Calculated properties

Compound & Space group & Case & Functional & E_vac − E_CBM [eV] & experimental value \\
\hline
alpha-tin(II) oxide & No. 129 & 2D sheet, 2-layer slab & vdW-DF-cx & 3.37 & SnO (P4/nmm): electron affinity 3.8 eV (printed film about 4 nm thick, UPS) \\